Relaxed structures from a DFT study of these cases:
- Nb in place of one Cu atom 1.0 Å below the Al-terminated θ-CuAl2(001) surface
- Nb in place of one Cu atom 3.5 Å below the Al-terminated θ-CuAl2(001) surface

They can include metastable forms, forms that only their symmetry keeps from distorting, and reference structures, such as a clean host or a free molecule. Many lattices were held, and may come from another functional. Learned potentials proposed many of the starting structures, and made any amorphous part.

A slab (48 Al, 19 Cu and 1 Nb atoms), relaxed in rev-vdW-DF2 with the first 24 atoms held:
68
Lattice="8.5418 0 0 0 8.5418 0 0 0 25.7" pbc="T T F"
Al 2.135 0.783 5.5
Al 5.054 2.135 5.5
Al 7.758 2.135 5.5
Al 2.135 3.488 5.5
Al 6.406 5.054 5.5
Al 0.783 6.406 5.5
Al 3.488 6.406 5.5
Al 6.406 7.758 5.5
Cu 0 0 6.717
Cu 4.271 0 6.717
Cu 0 4.271 6.717
Cu 4.271 4.271 6.717
Al 6.406 0.783 7.934
Al 0.783 2.135 7.934
Al 3.488 2.135 7.934
Al 6.406 3.488 7.934
Al 2.135 5.054 7.934
Al 5.054 6.406 7.934
Al 7.758 6.406 7.934
Al 2.135 7.758 7.934
Cu 0 0 9.15
Cu 4.271 0 9.15
Cu 0 4.271 9.15
Cu 4.271 4.271 9.15
Al 2.142 3.505 10.343
Al 6.403 5.045 10.341
Al 0.76 6.426 10.348
Al 2.124 0.795 10.353
Al 5.047 2.125 10.375
Al 7.765 2.138 10.353
Al 3.477 6.393 10.354
Al 6.408 7.77 10.357
Cu 8.533 0.035 11.566
Cu 0.005 4.276 11.565
Cu 4.281 4.265 11.563
Cu 4.249 8.52 11.567
Al 2.169 5.056 12.735
Al 7.715 6.443 12.692
Al 6.38 0.79 12.758
Al 0.775 2.139 12.79
Al 3.477 2.115 12.785
Al 6.418 3.472 12.755
Al 5.061 6.378 12.778
Al 2.096 7.789 12.753
Cu 8.481 0.069 14.034
Cu 4.304 4.197 13.987
Cu 0.028 4.301 13.98
Cu 4.223 8.5 13.986
Al 0.848 6.489 14.878
Al 6.355 7.755 15.12
Al 5.065 2.021 15.163
Al 7.826 2.219 15.246
Al 2.177 3.438 15.185
Al 6.435 5.003 15.188
Al 3.635 6.267 15.185
Al 2.068 0.692 15.257
Cu 4.391 4.129 16.463
Cu 4.089 8.361 16.488
Cu 8.476 8.389 16.612
Nb 0.182 4.6 16.704
Al 1.838 6.924 17.39
Al 0.939 2.071 17.494
Al 6.539 3.283 17.539
Al 6.248 0.592 17.57
Al 3.856 1.97 17.692
Al 7.063 6.448 17.706
Al 4.434 6.309 17.904
Al 2.489 4.315 18.02

A slab (48 Al, 19 Cu and 1 Nb atoms), relaxed in rev-vdW-DF2 with the first 24 atoms held:
68
Lattice="8.5418 0 0 0 8.5418 0 0 0 25.7" pbc="T T F"
Al 2.135 0.783 5.5
Al 5.054 2.135 5.5
Al 7.758 2.135 5.5
Al 2.135 3.488 5.5
Al 6.406 5.054 5.5
Al 0.783 6.406 5.5
Al 3.488 6.406 5.5
Al 6.406 7.758 5.5
Cu 0 0 6.717
Cu 4.271 0 6.717
Cu 0 4.271 6.717
Cu 4.271 4.271 6.717
Al 6.406 0.783 7.934
Al 0.783 2.135 7.934
Al 3.488 2.135 7.934
Al 6.406 3.488 7.934
Al 2.135 5.054 7.934
Al 5.054 6.406 7.934
Al 7.758 6.406 7.934
Al 2.135 7.758 7.934
Cu 0 0 9.15
Cu 4.271 0 9.15
Cu 0 4.271 9.15
Cu 4.271 4.271 9.15
Al 2.126 0.792 10.346
Al 7.767 2.15 10.337
Al 3.472 6.394 10.345
Al 6.393 7.732 10.308
Al 5.041 2.12 10.355
Al 2.15 3.488 10.351
Al 6.427 5.063 10.364
Al 0.78 6.42 10.353
Cu 8.519 0.026 11.592
Cu 0.055 4.29 11.566
Cu 4.306 4.252 11.556
Cu 4.213 8.506 11.555
Al 6.335 0.778 12.582
Al 6.532 3.501 12.701
Al 2.257 5.076 12.714
Al 5.044 6.371 12.687
Al 0.823 2.137 12.798
Al 3.541 2.128 12.769
Al 7.768 6.445 12.787
Al 2.039 7.84 12.794
Cu 4.481 4.139 14.002
Cu 0.172 4.313 13.963
Cu 4.262 8.521 13.98
Nb 8.29 0.143 14.377
Al 5.55 1.948 15.04
Al 1.143 6.454 14.953
Al 2.238 0.861 15.108
Al 6.142 7.431 15.104
Al 2.374 3.644 15.205
Al 6.598 4.787 15.253
Al 3.771 6.23 15.256
Al 8.356 2.468 15.608
Cu 0.356 4.673 16.503
Cu 4.409 0.096 16.562
Cu 4.604 3.969 16.594
Al 8.066 6.96 17.058
Cu 0.716 0.638 17.2
Al 6.773 0.823 17.231
Al 3.042 2.032 17.437
Al 2.427 7.412 17.516
Al 5.198 6.403 17.619
Al 2.552 4.766 17.833
Al 6.805 4.23 17.934
Al 0.49 2.865 18.302

A slab (48 Al, 19 Cu and 1 Nb atoms), relaxed in rev-vdW-DF2 with the first 24 atoms held:
68
Lattice="8.5418 0 0 0 8.5418 0 0 0 25.7" pbc="T T F"
Al 2.135 0.783 5.5
Al 5.054 2.135 5.5
Al 7.758 2.135 5.5
Al 2.135 3.488 5.5
Al 6.406 5.054 5.5
Al 0.783 6.406 5.5
Al 3.488 6.406 5.5
Al 6.406 7.758 5.5
Cu 0 0 6.717
Cu 4.271 0 6.717
Cu 0 4.271 6.717
Cu 4.271 4.271 6.717
Al 6.406 0.783 7.934
Al 0.783 2.135 7.934
Al 3.488 2.135 7.934
Al 6.406 3.488 7.934
Al 2.135 5.054 7.934
Al 5.054 6.406 7.934
Al 7.758 6.406 7.934
Al 2.135 7.758 7.934
Cu 0 0 9.15
Cu 4.271 0 9.15
Cu 0 4.271 9.15
Cu 4.271 4.271 9.15
Al 5.054 2.125 10.338
Al 7.777 2.16 10.343
Al 3.454 6.39 10.319
Al 6.406 7.725 10.288
Al 2.118 0.782 10.362
Al 2.139 3.492 10.381
Al 6.437 5.048 10.372
Al 0.77 6.418 10.363
Cu 4.201 8.499 11.533
Cu 8.529 0.023 11.609
Cu 4.295 4.243 11.554
Cu 0.053 4.302 11.599
Al 6.336 0.822 12.525
Al 5.094 6.356 12.589
Al 3.545 2.109 12.759
Al 0.84 2.155 12.806
Al 6.551 3.536 12.757
Al 2.229 5.106 12.752
Al 7.869 6.437 12.849
Al 2.024 7.836 12.9
Cu 4.313 8.481 13.904
Cu 4.473 4.171 13.993
Cu 0.176 4.291 14.08
Nb 8.254 0.203 14.386
Al 5.501 1.941 15.026
Al 2.352 3.515 15.048
Al 6.247 7.189 14.999
Al 3.628 6.282 15.108
Al 2.319 0.738 15.278
Al 0.946 6.469 15.276
Al 6.584 4.621 15.375
Al 8.349 2.426 15.78
Cu 4.534 8.403 16.328
Cu 4.371 3.922 16.595
Cu 0.374 4.466 16.919
Cu 0.662 0.218 17.057
Al 6.822 0.515 17.055
Al 2.039 2.531 17.537
Al 2.516 5.553 17.546
Al 5.24 6.17 17.461
Al 7.91 6.61 17.593
Al 4.612 1.781 17.944
Al 6.671 3.574 17.876
Al 2.802 8.272 18.078
